First-principles data

Formula & Space group & Method & Remark & Highest magnetic moment on any atom [μB] & Magnetization [T] & abs((N_↑ − N_↓)/(N_↑ + N_↓)) at EF [%] & Ferromagnetic stabilization energy relative to the lowest competing magnetic order [meV per magnetic atom] \\
\hline
K2CuBr2Cl2 & I4/mmm & r2SCAN+rVV10 & the magnetic order is undecided & 0.51 & 0.06 & 56 & 1 \\